When Zn on Si's site in 4H-SiC (P63mc) (4H polytype, hexagonal (h) Si site, charge -2, no free-carrier scattering, 1e20 defects/cm³, averaged over directions) is calculated with HSE06 (partly with r²SCAN force constants) + T-matrix and Boltzmann transport (remark: the same calculation in r2SCAN missed its lab check on dopants that give free carriers; the defect's scattering is probably a little low; from a small supercell, whose images affect the defect strongly), the lattice thermal conductivity at room temperature with defect scattering from force-constant changes only is 332 W/m-K.